{"formula": "PbO", "sg": "Cmcm", "xc": "r²SCAN+rVV10", "remark": "has imaginary modes", "maximum imaginary frequency in the phonon spectrum (given as negative) [cm⁻¹]": -127, "frequency of the highest phonon mode [cm⁻¹]": 526, "maximum longitudinal phonon frequency at the Gamma point [cm⁻¹]": 526}
{"formula": "hexagonal IrSc6Te2", "sg": "P-62m, hexagonal", "xc": "r²SCAN", "remark": "has imaginary modes", "maximum imaginary frequency in the phonon spectrum (given as negative) [cm⁻¹]": -72, "frequency of the highest phonon mode [cm⁻¹]": 272}
{"formula": "monoclinic Sn2P3O10", "sg": "P21/m, monoclinic", "xc": "r²SCAN", "remark": "has imaginary modes", "maximum imaginary frequency in the phonon spectrum (given as negative) [cm⁻¹]": -272}
{"formula": "BaGeWO6", "sg": "P-31c", "xc": "r²SCAN", "remark": "has imaginary modes", "maximum imaginary frequency in the phonon spectrum (given as negative) [cm⁻¹]": -16, "frequency of the highest phonon mode [cm⁻¹]": 809}
{"formula": "K3SbO4", "sg": "P2/c", "xc": "r²SCAN", "remark": "has imaginary modes", "maximum imaginary frequency in the phonon spectrum (given as negative) [cm⁻¹]": -44, "frequency of the highest phonon mode [cm⁻¹]": 639, "maximum longitudinal phonon frequency at the Gamma point [cm⁻¹]": 639}
{"formula": "tetragonal iron(II) niobate", "sg": "P42/mnm, tetragonal", "xc": "r²SCAN+U", "remark": "has imaginary modes", "maximum imaginary frequency in the phonon spectrum (given as negative) [cm⁻¹]": -102, "frequency of the highest phonon mode [cm⁻¹]": 858}
{"formula": "trigonal Y2TeO6", "sg": "P321, trigonal", "xc": "r²SCAN", "remark": "has imaginary modes", "maximum imaginary frequency in the phonon spectrum (given as negative) [cm⁻¹]": -29, "frequency of the highest phonon mode [cm⁻¹]": 767}
{"formula": "Ag3MnF8", "sg": "C222", "xc": "r²SCAN+U", "remark": "has imaginary modes", "maximum imaginary frequency in the phonon spectrum (given as negative) [cm⁻¹]": -19}